Computed values

rev-vdW-DF2 gives SiH/Ni(111) (0.85 nm² cell) (remark: the surface itself rearranges) a work function at a coverage of 14.2 per nm² of 4.48 eV and an average net Bader charge on each adsorbate at 14.2 nm^-2 of 0.30 e.
r2SCAN+rVV10 gives Cl-for-Se substitution in a freestanding 1T-phase ZrSe$_{2}$ monolayer (remark: depends on the cell's size; a lower bound, as the guest's own compounds aren't counted; not checked against measurements) a formation energy of the neutral defect under Zr-rich conditions, with μ_Cl referenced to Cl$_{2}$ gas of -3.09 eV and a formation energy of the neutral defect under Se-rich conditions, with μ_Cl referenced to Cl$_{2}$ gas of -0.85 eV.
r2SCAN with half a core hole gives an O atom (neighbours Ga at 1.83 Å (which has 4 O), Ga at 1.85 Å (4 O), Zn at 1.97 Å (4 O)) in amorphous InGaZnO$_{4}$ quenched at 3 K/ps (defect-free, quenched sample 3, 1 eV broadening, energy scale calibrated to ZnO's measured peak) (remark: not checked against measurements; a learned potential made the glass) an O K-edge σ$_{abs}$ at peak 1 of 3 of 1.40 Mb, a peak absorption cross section at the oxygen K edge (2nd peak out of 3) of 1.11 Mb and an O K-edge NEXAFS cross section at the 3rd of 3 maxima of 0.49 Mb.
transition-state theory on HSE06-D3(BJ)//r2SCAN+rVV10 predicts that the reaction GeH4(g) + Cl* → H* + GeH3Cl(g) (exchange with a surface group; the two bonds swap partners) at a surface Si atom that is rebonded to a step on Cl-passivated Si(001)-(2×1) with rebonded SB step edges (4.73 nm² cell) (remark: not checked against measurements) has a log₁₀ of the rate of crossing the barrier from the gas, per free site, in s⁻¹, at p = 1 Torr and T = 400 °C of -7.5, a log₁₀ of the rate of crossing the barrier from the gas, per free site, in s⁻¹, at p = 1 Torr and T = 600 °C of -5.1, a log₁₀ of the rate of crossing the barrier from the gas, per free site, in s⁻¹, at p = 1 Torr and T = 800 °C of -3.5, a log₁₀ of the rate of crossing the barrier from the gas, per free site, in s⁻¹, at p = 1 Torr and T = 1000 °C of -2.4, a log10 of the rate coefficient in s⁻¹ for crossing the barrier out of the adsorbed state at 400 °C of -0.2 and a log10 of the rate coefficient in s⁻¹ for crossing the barrier out of the adsorbed state at 600 °C of 2.6.
HSE06 + Boltzmann transport with a constant mean free path predicts that YPtSn [Pnma] (r2SCAN structure, axes b < a < c) (remark: the same calculation in r2SCAN missed its lab check; so anisotropic that a polycrystal's value can lie far from the mean) has an effective carrier density derived from the magnitude of the averaged Hall coefficient at 295 K of 2.63 ×10²² cm⁻³ and a carrier Hall mobility normalised to a mean free path of 1 nm at 295 K of 1.26 cm² V⁻¹ s⁻¹.
RPBE//rev-vdW-DF2 gives the reaction CH3NH2* → CH2NH2* + H* on Al/Rh-terminated RhAl(110) an energy barrier for the surface reaction from the adsorbed initial state of 1.15 eV and an E$_{a}$,app (from the gas-phase reactant) of 0.67 eV.
DFT-r2SCAN predicts that the inversion boundary (IDB* model) with (11$\bar{2}$0) boundary plane in gallium phosphide (GaP) [P6$_{3}$mc] has a dilatation normal to the fault plane of 0.086 Å.
RPBE on rescaled rev-vdW-DF2 geometries gives one Mo-for-Si substitution 5.3 Å deep in ZrSi$_{2}$(021) with Si termination (axes c < a < b, Mo relaxes off the site) (remark: the same calculation in rev-vdW-DF2 missed its lab check on pure metals) a reaction energy ΔE for host + Mo(s) → Mo-substituted host + Si(s) of 2.48 eV.
detailed balance with unit sticking on optB88-vdW//rev-vdW-DF2 gives cyclo[CH(SiI3)CHCHCHCH] adsorbed on Ni/Si-terminated NiSi(010) (axes b < a < c) (remark: the same calculation in rev-vdW-DF2 missed its lab check on binding energies) a log10(k$_{d}$/s⁻¹) for desorption at 200 °C of -6.0, a log10(k$_{d}$/s⁻¹) for desorption at 300 °C of -1.4 and a log10(k$_{d}$/s⁻¹) for desorption at 400 °C of 1.8.
rev-vdW-DF2 predicts that SiCl$_{4}$ on the Si-terminated (10$\bar{1}$2) surface of NbSi$_{2}$ (remark: this method missed its lab check) has an adsorbate binding energy (negative = attractive) of -0.41 eV and an E$_{f}$ [HCl(g)/SiH$_{4}$(g)/H$_{2}$(g) reference] of -3.56 eV.
r2SCAN+rVV10 gives the reaction O-H* + Hf(OtBu)4 → O-Hf(OtBu)3* + tBuOH (Hf(OtBu)4 = tetrakis(tert-butoxo)hafnium) at a full inhibitor layer of aniline (bound by aniline + OH* → C6H6N* + H2O; 4.2 per nm²), less one molecule per cell, on amorphous HfO$_{2}$ with 6.7 OH/nm² (1.19 nm² cell) (remark: not checked against measurements; a surface atom is drawn up, over an unknown barrier; an unconfirmed saddle; one patch of a glass that a learned potential made) an E$_{TS}$ relative to the separated reactants of 0.43 eV and a transition-state energy difference between the inhibited and uninhibited surfaces (inhibited − uninhibited, each at its best site) of 2.51 eV.
optB88-vdW//rev-vdW-DF2 gives HI adsorbed on the Mo (111) facet (remark: the same calculation in rev-vdW-DF2 missed its lab check) an adsorbate binding energy (negative = attractive) of -0.76 eV.
r2SCAN with HSE06 band edges gives Hf on Si's site in 4H-SiC [P63mc] (on the 2a site with 4 C neighbours at a mean 1.88 Å, with the pure elements as reservoirs) (remark: not checked against measurements) a defect formation enthalpy with the Fermi energy at midgap of 1.54 eV and a favored charge state for the Fermi level at the gap center of 0.00 e.
r2SCAN on r2SCAN+rVV10 geometries gives an N atom (bonded to 2 C and Ti, and to Ru of the surface; one of 2 alike) of intact adsorbed Ti(NMe2)4 on clean RuAl(110) slab (coverage 1.00 per nm²) a net Bader charge of the nitrogen atom in the ground state of -1.19 e, a Bader charge of N with the core hole (hole charge included) of -1.18 e and an adsorbate Bader electron gain in the core-hole state (overstates charge transfer) of 0.65.
HSE06//r2SCAN+rVV10 gives siloxane-bridged α-quartz SiO$_{2}$(0001) with 4.9 HCl/nm² adsorbed on the bare surface (1.44 nm² cell) (remark: a rebuilt layer, which a real surface needn't reach) an energy of the highest occupied electronic state in the slab's upper half, with the vacuum level at zero of -8.90 eV and a lowest unoccupied state in the upper half of the slab, referenced to the vacuum level of -1.32 eV.
B2GP-PLYP-D3(BJ)//ωB97X-D3(BJ) gives the gas-phase dissociative electron attachment e⁻ + SiHFI2 → SiFI2 + H⁻ (remark: not checked against measurements) a thermodynamic threshold (T = 0 K) of 3.11 eV.